First-principles data

Cu, interstitial He atom, at the global minimum of its migration energy profile
functional: r2SCAN meta-GGA
remark: the same calculation in PBEsol missed its lab check
triply degenerate eigenvalue of the elastic dipole tensor (> 0 for dilatation of the crystal): 10.9 eV

LuZnSn2 (P4/nmm), r2SCAN structure
functional: r²SCAN + spin-orbit coupling + Boltzmann transport with a constant mean free path
remark: the same calculation in r2SCAN missed its lab check
295 K ordinary Hall coeff. (low field, B along a, − for electrons, + for holes): 3.39 ×10⁻¹⁰ m³/C
normal Hall coefficient at 295 K in a weak magnetic field parallel to c (negative for n-type conduction): 1.88 ×10⁻¹⁰ m³/C
orientation-averaged normal Hall coefficient at 295 K (low field, negative for n-type conduction): 2.89 ×10⁻¹⁰ m³/C